Computed values

With DFT-r2SCAN, we obtain for an In atom (bonded to 5 O; to 6 O without the defect; 2.37 Å from the defect) at an O vacancy (charge 0; the missing O was bonded to 2 In and 2 Ga; nearest metals Ga at 1.7 Å, Ga at 1.8 Å, In at 2.0 Å, In at 2.4 Å and In at 3.5 Å) in a-InGaZnO (In:Ga:Zn = 3:2:1) (remark: such values missed their lab check, which had only other elements; a learned potential made the glass; includes a lasting rearrangement of the glass) a quadrupole coupling constant C_Q of ¹¹⁵In of -175 MHz and an asymmetry parameter η of the electric field gradient tensor of 0.56.
Calculations on an In atom (bonded to 5 O; 3.47 Å from the defect) at interstitial H (charge -1; as a hydroxyl; nearest metals In at 2.4 Å, In at 2.5 Å, In at 2.7 Å, In at 2.9 Å and In at 2.9 Å) in amorphous In2O3 with HSE06 on r²SCAN geometries (remark: such values missed their lab check, which had only other elements; a learned potential made the glass; it may ionize in a larger cell; metals trap two of the electrons, and in HSE06 such forms are almost never as stable as charge +1; includes a lasting rearrangement of the glass) yield a quadrupole coupling constant C_Q of ¹¹⁵In of 390 MHz.
Calculations on an In atom (bonded to 5 O; 3.82 Å from the defect) at interstitial H (charge +1; as a hydroxyl; nearest metals Ga at 2.4 Å, In at 2.6 Å, Ga at 2.9 Å, In at 2.9 Å and In at 3.1 Å) in a-InGaO (In:Ga = 2:1) with DFT-r2SCAN (remark: such values missed their lab check, which had only other elements; a learned potential made the glass) yield a quadrupole coupling constant C_Q of ¹¹⁵In of 169 MHz and an asymmetry parameter η of the electric field gradient tensor of 0.64.
With LAK on r²SCAN geometries, we obtain for an In atom (neighbours O at 2.09, 2.11, 2.25 and 2.35 Å; H at 1.73 Å; nearest metal In at 3.15 Å; 1.73 Å from the defect) at an O vacancy with one H 2.5 Å away (charge -1; as H on metal; the missing O was bonded to 3 In; the metals nearest to the vacant site are In at 1.6 Å, In at 1.9 Å, In at 2.2 Å, Ga at 3.2 Å and In at 3.5 Å) in a-InGaO (In:Ga = 1:1) (remark: such values missed their lab check, which had only other elements; a learned potential made the glass; metals trap two of the electrons, and in HSE06 such forms are almost never as stable as charge +1) a quadrupole coupling constant C_Q of ¹¹⁵In of -437 MHz and an asymmetry parameter η of the electric field gradient tensor of 0.59.
Calculations on an In atom (bonded to 6 O at 2.12 to 2.19 Å) in a-InGaO (In:Ga = 3:1) (undefected host, quenched structure no. 6) with DFT-r2SCAN (remark: such values missed their lab check, which had only other elements; a learned potential made the glass) yield a quadrupole coupling constant C_Q of ¹¹⁵In of 100 MHz and an asymmetry parameter η of the electric field gradient tensor of 0.56.
With HSE06 on r²SCAN geometries, we obtain for an In atom (bonded to 5 O; 3.93 Å from the defect) at interstitial H (charge -1; as a hydroxyl; nearest metals Zn at 2.6 Å, In at 2.6 Å, In at 2.9 Å, In at 2.9 Å and In at 3.0 Å) in a-InGaZnO (In:Ga:Zn = 2:1:2) (remark: such values missed their lab check, which had only other elements; a learned potential made the glass; it may ionize in a larger cell; metals trap two of the electrons, and in HSE06 such forms are almost never as stable as charge +1) a quadrupole coupling constant C_Q of ¹¹⁵In of 206 MHz.
Calculations on an In atom (with a share of the trapped electrons; neighbours O at 2.07, 2.12 and 2.13 Å; nearest metal In at 2.86 Å; 1.89 Å from the defect) at an O vacancy (charge 0; the missing O was bonded to 2 In and 2 Zn; nearest metals In at 1.9 Å, In at 1.9 Å, Zn at 2.2 Å, Zn at 2.3 Å and Ga at 3.4 Å) in amorphous InGaZnO4 (cooled at 3 K/ps) with DFT-r2SCAN (remark: such values missed their lab check, which had only other elements; a learned potential made the glass) yield a quadrupole coupling constant C_Q of ¹¹⁵In of 232 MHz and an asymmetry parameter η of the electric field gradient tensor of 0.84.
Calculations on an In atom (bonded to 5 O; 3.93 Å from the defect) at interstitial H (charge -1; as H on metal; nearest metals Zn at 1.6 Å, In at 2.0 Å, In at 2.7 Å, Zn at 2.7 Å and Zn at 2.8 Å) in a-InZnO (In:Zn = 1:1) with DFT-r2SCAN (remark: such values missed their lab check, which had only other elements; a learned potential made the glass; usually not the lowest form at this charge; includes a lasting rearrangement of the glass; the sign means little, as η is near 1) yield a quadrupole coupling constant C_Q of ¹¹⁵In of 183 MHz and an asymmetry parameter η of the electric field gradient tensor of 0.93.
Calculations on an In atom (bonded to 5 O; 3.86 Å from the defect) at an O vacancy holding two H (charge +2; as one H on metal and a hydroxyl; the missing O was bonded to 2 In and 1 Zn; nearest metals Zn at 1.8 Å, In at 2.2 Å, In at 2.5 Å, In at 3.4 Å and In at 3.4 Å) in a-InZnO (In:Zn = 5:1) with HSE06 on r²SCAN geometries (remark: such values missed their lab check, which had only other elements; a learned potential made the glass) yield a quadrupole coupling constant C_Q of ¹¹⁵In of 218 MHz.
Calculations on an In atom (with a share of the trapped electrons; neighbours O at 2.08, 2.16, 2.24 and 2.35 Å; nearest metal Ga at 2.70 Å; 2.13 Å from the defect) at an O vacancy with one H 3.8 Å away (charge -1; as H on metal; the missing O was bonded to 3 Ga; the metals nearest to the vacant site are Ga at 1.4 Å, In at 2.1 Å, Zn at 2.4 Å, Ga at 3.3 Å and Ga at 3.4 Å) in a-InGaZnO (In:Ga:Zn = 1:3:2) with DFT-r2SCAN (remark: such values missed their lab check, which had only other elements; a learned potential made the glass; metals trap two of the electrons, and in HSE06 such forms are almost never as stable as charge +1) yield a quadrupole coupling constant C_Q of ¹¹⁵In of -261 MHz and an asymmetry parameter η of the electric field gradient tensor of 0.32.
Calculations on an In atom (bonded to 5 O; 3.31 Å from the defect) at an O vacancy holding one H (charge +1; as H on metal; the missing O was bonded to 1 In and 3 Zn; nearest metals In at 1.8 Å, Zn at 2.1 Å, Zn at 2.2 Å, Zn at 2.2 Å and In at 3.3 Å) in a-InZnO (In:Zn = 1:3) with HSE06 on r²SCAN geometries (remark: such values missed their lab check, which had only other elements; a learned potential made the glass) yield a quadrupole coupling constant C_Q of ¹¹⁵In of 305 MHz.
Calculations on an In atom (bonded to 6 O; 2.81 Å from the defect) at interstitial H (charge -1; as H on metal; nearest metals Zn at 1.7 Å, Zn at 2.0 Å, In at 2.0 Å, In at 2.8 Å and Zn at 3.3 Å) in a-InZnO (In:Zn = 1:2) with LAK on r²SCAN geometries (remark: such values missed their lab check, which had only other elements; a learned potential made the glass; it may ionize in a larger cell; usually not the lowest form at this charge) yield a quadrupole coupling constant C_Q of ¹¹⁵In of -99 MHz.
With HSE06 on r²SCAN geometries, we obtain for an In atom (bonded to 6 O; 2.68 Å from the defect) at interstitial H (charge -1; as H on metal; nearest metals In at 1.8 Å, In at 2.3 Å, In at 2.7 Å, In at 3.0 Å and Ga at 3.2 Å) in a-InGaZnO (In:Ga:Zn = 3:1:1) (remark: such values missed their lab check, which had only other elements; a learned potential made the glass; usually not the lowest form at this charge) a quadrupole coupling constant C_Q of ¹¹⁵In of 185 MHz.
Calculations on an In atom (with a share of the trapped electrons; neighbours O at 2.12, 2.18, 2.30 and 2.52 Å; nearest metal Zn at 3.11 Å; 3.77 Å from the defect) at interstitial H (charge -1; as a hydroxyl; nearest metals Zn at 2.5 Å, Zn at 2.8 Å, In at 2.8 Å, In at 2.8 Å and Zn at 2.8 Å) in amorphous In-Ga-Zn oxide (In:Ga:Zn = 5:1:3) with LAK on r²SCAN geometries (remark: such values missed their lab check, which had only other elements; a learned potential made the glass; it may ionize in a larger cell; metals trap two of the electrons, and in HSE06 such forms are almost never as stable as charge +1; includes a lasting rearrangement of the glass; the sign means little, as η is near 1) yield a quadrupole coupling constant C_Q of ¹¹⁵In of -200 MHz and an asymmetry parameter η of the electric field gradient tensor of 0.84.
Calculations on an In atom (bonded to 6 O; 3.82 Å from the defect) at an O vacancy holding one H (charge -1; as H on metal; the missing O was bonded to 4 In; nearest metals In at 1.6 Å, In at 2.0 Å, In at 2.3 Å, In at 2.7 Å and In at 3.8 Å) in a-InGaZnO (In:Ga:Zn = 4:1:1) with HSE06 on r²SCAN geometries (remark: such values missed their lab check, which had only other elements; a learned potential made the glass; it may ionize in a larger cell; metals trap two of the electrons, and in HSE06 such forms are almost never as stable as charge +1; the sign means little, as η is near 1) yield a quadrupole coupling constant C_Q of ¹¹⁵In of 202 MHz.
With DFT-r2SCAN, we obtain for an In atom (bonded to 5 O and 1 H; to 5 O without the defect; 2.08 Å from the defect) at interstitial H (charge -1; as H on metal; nearest metals In at 1.8 Å, In at 2.1 Å, In at 2.8 Å, Ga at 3.1 Å and In at 3.2 Å) in a-InGaZnO (In:Ga:Zn = 2:1:1) (remark: such values missed their lab check, which had only other elements; a learned potential made the glass; usually not the lowest form at this charge) a quadrupole coupling constant C_Q of ¹¹⁵In of -128 MHz and an asymmetry parameter η of the electric field gradient tensor of 0.40.
Calculations on an In atom (bonded to 5 O; to 6 O without the defect; 2.06 Å from the defect) at an O vacancy (charge +2; the missing O was bonded to 4 In; nearest metals In at 2.1 Å, In at 2.3 Å, In at 2.5 Å, In at 2.6 Å and In at 3.3 Å) in a-InZnO (In:Zn = 2:1) with DFT-r2SCAN (remark: such values missed their lab check, which had only other elements; a learned potential made the glass) yield a quadrupole coupling constant C_Q of ¹¹⁵In of 165 MHz and an asymmetry parameter η of the electric field gradient tensor of 0.72.
Calculations on an In atom (bonded to 6 O at 2.14 to 2.29 Å) in a-InGaZnO (In:Ga:Zn = 1:2:1) (undefected host, quenched structure no. 7) with HSE06 on r²SCAN geometries (remark: such values missed their lab check, which had only other elements; a learned potential made the glass) yield a quadrupole coupling constant C_Q of ¹¹⁵In of -149 MHz.
With LAK on r²SCAN geometries, we obtain for an In atom (bonded to 6 O; 3.89 Å from the defect) at interstitial H (charge -1; as H on metal; nearest metals In at 1.9 Å, In at 2.0 Å, Zn at 2.5 Å, In at 3.0 Å and In at 3.6 Å) in a-InGaZnO (In:Ga:Zn = 10:1:1) (remark: such values missed their lab check, which had only other elements; a learned potential made the glass; usually not the lowest form at this charge; the sign means little, as η is near 1) a quadrupole coupling constant C_Q of ¹¹⁵In of -168 MHz.
With HSE06 on r²SCAN geometries, we obtain for an In atom (bonded to 5 O at 2.02 to 2.20 Å) in a-InGaZnO (In:Ga:Zn = 1:3:6) (undefected host, quenched structure no. 7) (remark: such values missed their lab check, which had only other elements; a learned potential made the glass) a quadrupole coupling constant C_Q of ¹¹⁵In of 176 MHz.
With DFT-r2SCAN, we obtain for an In atom (bonded to 5 O at 2.06 to 2.32 Å) in a-InGaO (In:Ga = 1:2) (undefected host, quenched structure no. 3) (remark: such values missed their lab check, which had only other elements; a learned potential made the glass) a quadrupole coupling constant C_Q of ¹¹⁵In of -130 MHz and an asymmetry parameter η of the electric field gradient tensor of 0.89.
With HSE06 on r²SCAN geometries, we obtain for an In atom (bonded to 5 O; 2.60 Å from the defect) at an O vacancy with one H 2.5 Å away (charge -1; as H on metal; the missing O was bonded to 2 In, 1 Ga and 1 Zn; the metals nearest to the vacant site are In at 1.6 Å, Ga at 1.7 Å, Zn at 2.3 Å, In at 2.6 Å and In at 3.5 Å) in a-InGaZnO (In:Ga:Zn = 2:3:1) (remark: such values missed their lab check, which had only other elements; a learned potential made the glass; metals trap two of the electrons, and in HSE06 such forms are almost never as stable as charge +1) a quadrupole coupling constant C_Q of ¹¹⁵In of -220 MHz.
Calculations on an In atom (bonded to 6 O; 2.74 Å from the defect) at an O vacancy holding two H (charge +2; as one H on metal and a hydroxyl; the missing O was bonded to 1 Ga and 2 Zn; nearest metals Ga at 1.9 Å, Zn at 2.0 Å, Zn at 2.5 Å, Ga at 3.3 Å and Zn at 3.4 Å) in amorphous In-Ga-Zn oxide (In:Ga:Zn = 1:1:2) with DFT-r2SCAN (remark: such values missed their lab check, which had only other elements; a learned potential made the glass) yield a quadrupole coupling constant C_Q of ¹¹⁵In of 210 MHz and an asymmetry parameter η of the electric field gradient tensor of 0.67.
With LAK on r²SCAN geometries, we obtain for an In atom (bonded to 5 O; 3.80 Å from the defect) at interstitial H (charge -1; as H on metal; nearest metals Zn at 1.6 Å, In at 2.0 Å, Zn at 2.4 Å, Zn at 2.6 Å and Zn at 3.2 Å) in amorphous In-Ga-Zn oxide (In:Ga:Zn = 5:1:6) (remark: such values missed their lab check, which had only other elements; a learned potential made the glass; usually not the lowest form at this charge; includes a lasting rearrangement of the glass) a quadrupole coupling constant C_Q of ¹¹⁵In of -233 MHz.